Formula; Symmetry; System; Functional; Remark; Result
diamond(100)-2×1, clean, symmetric-dimer model; -; "surface C atom (bonded to 3 C, and to C of the adsorbate; 0.2 Å above the adsorbate-free surface's top heavy atom) beside reacted SiMe3(NMe2) (split into C4H12NSi (on C) and CH3 (on C)), 0.99 nm⁻² coverage"; PBEsol ΔSCF on r2SCAN+rVV10 geometries; "its lab check passed, but had no case like this; other products may be lower"; "C 1s core-level binding energy (CLBE, from the surface's pre-adsorption vacuum level, aligned to one measured peak) 290.82 eV; carbon 1s core-electron binding energy shift (ΔCEBE) from the same level in the substrate -0.25 eV"
amorphous InGaZnO_x (In/Ga/Zn molar ratio 4/1/1); -; "O atom (neighbours Ga at 1.88 Å (which has 4 O), Ga at 1.96 Å (4 O), Zn at 2.15 Å (3 O), In at 2.16 Å (5 O); 2.33 Å from the defect) at an O vacancy (charge 0; the missing O was bonded to 2 In, 1 Ga and 1 Zn; nearest metals Zn at 1.7 Å, Ga at 2.0 Å, In at 2.4 Å, In at 2.6 Å and Ga at 3.2 Å), broadening width 1 eV, energies corrected to reproduce the experimental peak in ZnO"; r2SCAN with a full core hole; "such values missed their lab check; a learned potential made the glass"; "oxygen K-edge photoabsorption onset (defined by σ reaching 0.25 Mb) 532.39 eV; centre of gravity of the oxygen K-edge X-ray absorption spectrum over 528–548 eV 538.57 eV; energy of the 1st of 3 peaks in the oxygen K-edge X-ray absorption spectrum 536.5 eV; position of the 2nd of 3 oxygen K-edge absorption peaks 538.3 eV; energy position of peak 3 of 3 in the O K-edge absorption spectrum 544.8 eV"
m-HfO2; -; Nb_Hf, charge 0, spin 1/2, about C1 symmetry, nucleus: Nb with 7 O at 2.00 to 2.26 Å, part of the defect and with the most spin; HSE06 hybrid DFT; -; "spin density integrated over the atom's Voronoi cell 0.776 electrons; PAW-sphere s spin population of the atom 0.006 electrons; PAW-sphere p spin population of the atom 0.007 electrons; d-orbital spin population in the atom's PAW sphere 0.760 electrons"
Mo; #229; Si-N pair (Si on Mo's site and interstitial N), supercell of 108 sites, d_pair = 1.76 Å, no host neighbors in common, CN(N–Mo) = 5; r2SCAN meta-GGA; -; shortest N-Mo interatomic distance 2.01 Å
GaN (0001) face bearing H2O on one in four first-layer Ga atoms and OH on all the others, once it has adsorbed 1.9 HCl/nm²; -; removal of one surface atom as NH3(g), 1.05 nm² slab cell; HSE06//r2SCAN+rVV10; "not checked against measurements; a rebuilt layer, which a real surface needn't reach; an upper bound; the polar slab has an unscreened field; the starting surface has a lower form"; E_removal (easiest site found, any ligands from the surface) 0.75 eV
clean Ti(0001) surface; -; "surface Ti atom (bonded to H and 9 Ti, and to 2 O of the adsorbate; 0.1 Å above the adsorbate-free surface's top heavy atom) beside reacted hexafluoroacetylacetone (enol) (split into C5HF4O2 (on Ti), 2 × F (on Ti) and H (on Ti)), 0.84 nm⁻² coverage"; r2SCAN on r2SCAN+rVV10 geometries; other products may be lower; "Bader charge on Ti in the ground state 0.83 e; Bader charge of Ti with the core hole (hole charge included) 0.11 e"
the reaction Rh(CH2CHCHCH2)* → Rh* + CH2CHCHCH2* on Rh(100); -; -; r2SCAN+rVV10//rev-vdW-DF2; this method puts whole depositions too far uphill; reaction energy with each species adsorbed separately -0.14 eV
α-cristobalite SiO2(101) surface with 4.9 single silanol groups per nm²; -; "C atom (in C6H18ClInSbSi2; bonded to 3 H and Si; one of 6 alike) of the adsorbed product of the step O-InCl2* + Sb(SiMe3)3 → O-InCl(Sb(SiMe3)2)* + SiMe3Cl (earlier: InCl3 monomer binds at O-H and loses Cl as HCl), 0.61 nm⁻² coverage"; HSE06 ΔSCF on r2SCAN+rVV10 geometries; "not checked against measurements; the product may have lower forms; less sure, as electrons probably drifted into a level that the hole pulls down"; core-level C 1s binding-energy shift (relative to C bonded to 3 H and Si in gaseous Sb(SiMe3)3) 0.22 eV
solid Pt(C8H5F3NO)2 (C8H5F3NO has SMILES [O-]C(=Cc1ccccn1)C(F)(F)F); -; molecular crystal, space group P-1, 2 formula units per primitive cell; rev-vdW-DF2; this method missed its lab check on differences between like compounds; ΔE_ZPE (gas minus crystal) -2.2 kJ mol⁻¹
T-phase (P4mm) PbTiO3 (001) layer between two grounded Al (001) contacts; -; 16 cation planes thick, ending in TiO2 below and PbO above, fcc Al strained to fit the film, abrupt single-domain model, polarized away from the top interface, planes counted from the interface that the polarization points away from; r2SCAN+rVV10; "not checked against measurements; an electrode reconstructed"; "local cation–anion polar displacement normal to the interface at cation plane 13 0.25 Å; local cation–anion polar displacement normal to the interface at cation plane 14 0.14 Å; local cation–anion polar displacement normal to the interface at cation plane 15 0.15 Å; local cation–anion polar displacement normal to the interface at cation plane 16 -0.01 Å"
HfZrO4; #65; Pd_Hf; HSE06 hybrid DFT; "less sure for a partly filled d or f shell; the host's gap may be too narrow"; "charge-state transition level (2−/3−) referenced to the VBM 3.92 eV; charge-state transition level (2−/3−) under the CBM 1.43 eV; charge-state transition level (3−/4−) referenced to the VBM 4.58 eV; charge-state transition level (3−/4−) under the CBM 0.78 eV"
non-crystalline In-Ga oxide of metal composition In:Ga = 1:5; -; "Ga atom (with a share of the trapped electrons; neighbours O at 1.92, 1.92 and 1.92 Å; H at 1.83 Å; nearest metal Ga at 2.45 Å; 1.28 Å from the defect) at an O vacancy holding one H (charge -1; as H on metal; the missing O was bonded to 1 In and 2 Ga; nearest metals Ga at 1.3 Å, Ga at 1.8 Å, In at 2.4 Å, Ga at 3.1 Å and Ga at 3.6 Å)"; HSE06 ΔSCF on r2SCAN geometries; "not checked against measurements; a learned potential made the glass; the structure isn't a minimum in HSE06; it may ionize in a larger cell; metals trap two of the electrons, and in HSE06 such forms are almost never as stable as charge +1; without the cell's charged background, about 0.2 eV higher per unit of positive charge"; ΔE_B(Ga 2p) with respect to the pristine-film Ga average -1.44 eV
an adatom of Pd on free-standing monolayer GaS; -; -; rev-vdW-DF2; -; favored charge state with the Fermi energy at the gap centre 0.00 e
IrF6 adsorbed on F-precovered Ir(211) with 11.0 F atoms per nm²; -; slab cell with a surface area of 1.09 nm²; rev-vdW-DF2; "a rough estimate, and no saddle; the path's top lies elsewhere"; energy barrier for the molecule to penetrate the adlayer, relative to the gas phase 0.12 eV
H interstitial in 3:1:2 (In:Ga:Zn) amorphous In-Ga-Zn oxide; -; 168-atom supercell, sample 5; HISS + transition-state theory with r2SCAN prefactors; "a learned potential made the glass; the activation energy is too high, to judge by measurements"; log10 of the Arrhenius prefactor of the diffusivity in cm²/s for charge +1 between 100 and 400 °C -1.6
wurtzite ZnO with Se on 4.17% of the anion sites; -; stress-free, Zn48O46Se2 cell, uniform polarization reversal through the layered hexagonal structure; DFT (PBEsol); "the same calculation in r2SCAN+rVV10 missed its lab check; real films switch at far lower fields"; "intrinsic coercive field from the maximum slope of the switching path, forward 22.6 MV/cm; intrinsic coercive field for backward switching, from the steepest slope of the energy path 22.6 MV/cm"